Calculated properties

When the band of the bend of OH bonded to Si (the higher in wavenumber of 2 such; one mode per cell) at the reacting site after the step O-SiH3* + H2O → O-SiH2(OH)* + H2 (earlier: SiH3(NiPr2) binds at O-H and loses NiPr2 as HNiPr2) on hydroxylated α-cristobalite SiO$_2$(101) (single silanols, 4.9 OH/nm²) (1.6 nm² cell) is calculated with rev-vdW-DF2 (remark: not checked against measurements; the product may have lower forms), the IR intensity per cell with the field normal to the surface is 0.0 km/mol.

When a C atom (in C10H24MoN3; bonded to N and 3 C; C-N 1.49 Å, C-C 1.53 to 1.54 Å) of the adsorbed product of the step O-H* + Mo(NtBu)2(NMe2)2 → O-Mo(NtBu)2(NMe2)* + HNMe2 on hydroxylated m-HfO$_2$($\bar{1}$11) slab with 2.3 singly coordinated and 2.3 bridge-bonded OH groups per nm² of surface (coverage 0.76 per nm²) is calculated with PBEsol ΔSCF on r2SCAN+rVV10 geometries (remark: not checked against measurements; the product may have lower forms), the core-level C 1s binding-energy shift (relative to C bonded to N and 3 C in gaseous Mo(NtBu)2(NMe2)2) is -0.38 eV.

When antipolar HfO$_2$ (orthorhombic, Pbca, No. 61) with cation-site occupancies of 6.25% Gd and 3.12% Ti and a compensating O-site vacancy fraction of 1.56% (stress-free, one quasi-random Hf29Gd2TiO63 cell) is calculated with DFT-r2SCAN (remark: not checked against measurements), the total energy relative to the ferroelectric orthorhombic phase (Pca21) is -13.6 meV per formula unit.

We ran PBE0-D3(BJ)/SMD//B3LYP-D4 on Zn-O bond cleavage in Zn(OH)(H$_2$O)$_2$-OSn(OH)$_3$ (a cluster model for In, Ga, Zn or Sn oxides such as IGZO or ITO) by OH⁻ in aqueous solution (3 further explicit waters, etchant at 1 mol/L, hydrolysis) (remark: this method missed its lab check; the change with temperature is unreliable; the metal has fewer neighbors than in many solids, so may react far more easily than its film; the metal may hold too few waters; ωB97M-V's barriers on metals are below measured ones; forms with a further bridge, which can be much lower, were left out) and found that its decadic logarithm of the Eyring–Polanyi rate per bond in s⁻¹ at 80 °C with etchant at 1 mol dm⁻³ is 4.3.

We ran DFT-HSE06 on a Ni-for-Si substitution (NiSi) in 4H-silicon carbide in P6$_3$mc, No. 186 (4H polytype, charge +1, spin 1/2, on the hexagonal site of Si, about Cs symmetry, nucleus: Si with 4 C at 1.87 to 1.90 Å, 3.13 Å from the atom with the most spin) and found that its site spin magnetisation (Voronoi-cell integration) is 0.011 electrons, its s-projected spin magnetization within the atom's PAW sphere is 0.002 electrons, its p-projected spin magnetization within the atom's PAW sphere is 0.005 electrons and its atomic d spin population ρ$_d$ (PAW sphere) is 0.001 electrons.

We ran DFT-r2SCAN on cubic silicon in Fd$\bar{3}$m, No. 227 (in tension along [100], other stresses relaxed) and found that its ΔV/V$_0$ at 15% tensile strain is 8.7 %, its ΔV/V$_0$ at 17.5% tensile strain is 10.5 %, its ΔV/V$_0$ at 20% tensile strain is 12.4 %, its ΔV/V$_0$ at 22.5% tensile strain is 14.2 %, its ΔV/V$_0$ at 25% tensile strain is 15.7 % and its ΔV/V$_0$ at 27.5% tensile strain is 16.2 %.

When the reaction P-O + HCl → P-Cl + H-O of one molecule with one P-O bond in P-doped silica glass (PSG, atomic P/Si = 1/8, Si$_{32}$P$_4$O$_{74}$ supercell) (at one 1.58 Å bond picked for a low transition state, with the attacked P bonded to 4 O, and the leaving O to 1 P and 1 Si at an angle of 137° to the bond) is calculated with PBE0-D3(BJ) on r2SCAN+rVV10 geometries (remark: the glass is a bond-switching model; the highest of 2 saddles), the calculated E$_{LUMO}$ − E$_{HOMO}$ at Γ for the TS cell is 7.41 eV.

We ran DFT-HSE06 on Ta on Si's site in beta-Si3N4 in P63/m (in its lowest form at each charge) (remark: not checked against measurements) and found that its relaxation volume in charge state 0 is 10.4 Å^3.

We ran DFT-r2SCAN on Cu at the Σ19 (116)[1-10] symmetric tilt grain boundary in bcc Mo (most stable site, one solute atom per 0.61 nm²) and found that its r$_{min}$(Cu–Mo) measured from the solute is 2.53 Å, its QTAIM charge of the Cu solute is -0.66 e and its Voronoi cell volume of the Cu solute is 14.0 Å^3.

We ran DFT-r2SCAN on an O atom (neighbours Ga at 1.91 Å (which has 4 O), In at 2.10 Å (6 O), In at 2.11 Å (5 O); 2.44 Å from the defect) at an O vacancy holding one H (charge -1; as H on metal; the missing O was bonded to 2 In and 2 Ga; nearest metals Ga at 2.0 Å, In at 2.1 Å, In at 2.2 Å, Ga at 2.2 Å and In at 3.5 Å) in a-InGaZnO (In:Ga:Zn = 3:2:1) (remark: not checked against measurements; a learned potential made the glass; metals trap two of the electrons, and in HSE06 such forms are almost never as stable as charge +1; without the cell's charged background, about 0.2 eV higher per unit of positive charge; with the core hole its sign may differ) and found that its O 1s binding energy shift without final-state effects, relative to the O average in the defect-free film is -0.54 eV and its initial-state chemical shift of the O 1s XPS binding energy from the same atom's defect-free value is -0.57 eV.

We ran DFT-PBEsol on Si vacancy in Hf2Si in I4/mcm (remark: the same calculation in r2SCAN missed its lab check on diffusion in compounds) and found that its effective E$_f$ of the defect in stoichiometric material at 300 °C is 2.58 eV.

We ran RPBE//rev-vdW-DF2 on adsorbed CO$_2$ on Ir(211) (remark: the same calculation in rev-vdW-DF2 missed its lab check) and found that its adsorption energy ΔE$_{ads}$ (exothermic negative) is -0.07 eV and its formation energy w.r.t. H$_2$O(g) + CH$_4$(g) + H$_2$(g) is 1.95 eV.

We ran HSE06 on r2SCAN geometries on an O atom (bonded to 2 In and 1 Ga; 3.99 Å from the defect) at an O vacancy holding one H (charge +1; as H on metal; the missing O was bonded to 1 Ga and 2 Zn; nearest metals Ga at 1.8 Å, Zn at 2.1 Å, Zn at 2.8 Å, In at 3.1 Å and Ga at 3.7 Å) in low-density amorphous structure of InGaZnO$_4$ at 4.75 grams per cubic centimetre (remark: such values missed their lab check; a learned potential made the glass) and found that its C_Q(¹⁷O) is 4.28 MHz.

We ran r2SCAN with half a core hole on an O atom (of a hydroxyl; neighbours Zn at 2.03 Å (which has 4 O), Zn at 2.07 Å (4 O), In at 2.27 Å (6 O); H at 0.988 Å; 0.99 Å from the defect) at interstitial H (charge +1; as a hydroxyl; nearest metals Zn at 2.2 Å, Zn at 2.5 Å, Zn at 2.5 Å, In at 2.7 Å and Zn at 3.1 Å) in a-InGaZnO (In:Ga:Zn = 1:1:2) (1 eV broadening, energy scale calibrated to ZnO's measured peak) (remark: not checked against measurements; a learned potential made the glass) and found that its peak photoabsorption cross section in the single-peaked O K-edge spectrum is 1.29 Mb.

We ran ωB97M-V without VV10//ωB97X-D3(BJ) on gaseous TaCl4(OAc) (name: (acetato)tetrachlorotantalum) and found that its electric dipole moment is 3.39 D.

We ran RPBE//r2SCAN+rVV10 on the reaction N(g) → N(surface) on initially unpassivated nickel (100) surface with nitrogen adsorbed to an areal density of 4.2 atoms/nm² (0.96 nm² cell) (remark: r2SCAN+rVV10 missed its lab check; its electronic state is in doubt) and found that its mean reaction energy between zero coverage and this coverage is -5.63 eV.